DFT results

Crystal  Space group  System  Method  Remark  ΔH_f [eV per atom]
Cd5HgSe3Te3  P3m1, trigonal  -  HSE06  doubtful: it includes the strain energy of another functional's geometry  -0.6
Cs2TiI3Cl3  Fmm2, orthorhombic  -  r²SCAN  -  -1.8
TaAu2Pd  Pmmn, orthorhombic  -  vdW-DF  -  -0.1
Nb3Pb2  P4/mbm, tetragonal  -  PET-OMat-S (machine-learned potential)  -  0.5
TiNiAgAl  F-43m, cubic  -  PET-OMat-S (machine-learned potential)  -  -0.2
PbCd2S3  P3m1, trigonal  -  HSE06  -  -0.6
SrRh6Sn3As  P-6m2, hexagonal  -  r²SCAN  -  -0.6
Sb4O2S2TeSe  P-1, triclinic  P-1 order with 100% unlike pairs  r²SCAN-L  doubtful: it includes the strain energy of another functional's geometry  -0.6
Sc3TiN4  P2/c  -  MACE-MPA-0 (machine-learned potential)  -  -1.9
CsHgNO3Cl2  P63/mmc, hexagonal  -  LAK  doubtful: it includes the strain energy of another functional's geometry  -1.0
Hf3Ti2In3  Immm, orthorhombic  -  HSE06  -  -0.2
Ti2Mn2Ni2GaAl  P-4m2, tetragonal  -  PET-OMat-S (machine-learned potential)  -  -0.4
Ta2V2Cr7WMo4  I-42m, tetragonal  -  r²SCAN  -  0.2
Ba4PtP  P2/m, monoclinic  -  PBEsol  -  -0.7
Li5IrO4  C2/m  -  TPSS  doubtful: it includes the strain energy of another functional's geometry  -1.6
ordered GaAs0.4P0.6  I-4m2, tetragonal  -  r²SCAN  -  -0.5
Pb2CdH6  I4/mmm  -  LDA  -  0.3
LiAuAl2Se4  I-42m  -  r²SCAN  -  -0.9
AgSn2Te3  Immm  -  r²SCAN  -  -0.2
ordered InSe0.5S0.5  P-3m1, trigonal  -  rev-vdW-DF2  -  -0.5
Cd5ZnS4Te2  P3m1  -  PET-MAD-S 1.6+D3(BJ) (machine-learned potential)  -  -0.7
Ru6Al5Ga3  Pm  -  PBEsol  -  -0.4
Sc6Ru3Pd2  Immm, orthorhombic  -  TM  doubtful: it includes the strain energy of another functional's geometry  -0.6
Ga3AlN2As2  P3m1, trigonal  -  HSE06  -  -0.3
CuScTe2  I-42d  -  vdW-DF3-opt1  -  -0.6
MgPd4Cu4  I4/mmm, tetragonal  -  vdW-DF2  doubtful: it includes the strain energy of another functional's geometry  -0.2
ScBi2Se4  R-3m, rhombohedral  -  BEEF-vdW  doubtful: it includes the strain energy of another functional's geometry  -0.7
HfMo3N4  C2/m, monoclinic  -  PET-MAD-S 1.6 (machine-learned potential)  -  -0.8
CuGaOSe  P3m1, trigonal  -  r²SCAN  -  -0.7
W4Ag  I4/m  -  BEEF-vdW  -  0.5
Cr2Fe3Co2  Cm, monoclinic  -  MACE-MPA-0 (machine-learned potential)  doubtful: it relaxed to a cell whose proportions differ from the given one's by over 8%  0.1
IrCo4NiGa2  R-3m, rhombohedral  -  PBEsol  -  -0.1